Simulation summary

| crystal | symmetry | system | theory | remark | result | lab value |
|---|---|---|---|---|---|---|
| NaBiZr2O6 | P4mm | - | DFT-PBE | doubtful | electron effective mass 1.02 m_0 | - |
| CdPbSTe | P3m1 | - | PET-MAD-S 1.6 (machine-learned potential) | - | volume per atom 34.4 Å³ per atom | - |
| W2Mo2SeTe7 | Pm | - | DFT-r2SCAN | doubtful: it includes the strain energy of another functional's geometry | heat of formation -0.23 eV atom⁻¹ | - |
| Pd | Fm-3m | - | PET-MAD-S 1.6 (machine-learned potential) | - | polycrystalline longitudinal elastic wave velocity vl 4.368 km/s; polycrystalline transverse sound velocity 1.813 km/s; θD from the mean sound velocity 248.2 K | longitudinal speed of sound 4540 m/s (fcc, 293 K), transverse speed of sound 1932 m/s (polycrystal, 293 K), Debye temperature 275 K (fcc, 298 K, calorimetric) |
| CrB-type ScSi | - | - | revTPSS | - | density of states within about 0.2 eV of the Fermi energy 0.513 states/eV per atom; average electron speed at the Fermi level 4.324 10⁵ m/s | - |
| SnS2 | - | ultrathin sheet, +3% equibiaxial in-plane strain | PBE+D3(BJ) | without LO-TO splitting | highest Γ-point phonon frequency 332 cm⁻¹ | - |
| InS | - | ultrathin sheet, +1.6% equibiaxial in-plane strain | DFT-PBEsol | - | conduction band minimum below the vacuum level 4.65 eV | - |
| Mg2Mn2N | P4/mmm | - | DFT (LDA) | - | magnetization M 0.00 μ_B/atom | - |
| YInSi2O7 | C2 | ε = -3% along [001], all other strain components zero | DFT-PBE | - | calculated min. direct gap 3.654 eV | - |
| Ta2SiGe | Pmm2 | uniaxial [010] strain of +0.5% | PET-OMAD-S (machine-learned potential) | without LO-TO splitting | highest Γ-point phonon frequency 376 cm⁻¹ | - |
| B2NP | P3m1 | - | DFT-HSE06 | - | calculated band-gap energy 1.07 eV | - |
| TiSiC2 | P3m1 | - | MACE-MPA-0 (machine-learned potential) | - | heat of formation -0.12 eV atom⁻¹ | - |